Calculated properties

compound, space group, case, method, result
In4AsP2Sb, P-42m, -, r2SCAN, transverse wave speed c_T in a polycrystalline solid 2.364 km/s; θ_D^el 256.4 K
(110)-oriented B1 scandium(III) nitride surface, -, 9.5-Å-thick slab, PBEsol, ionization potential 3.37 eV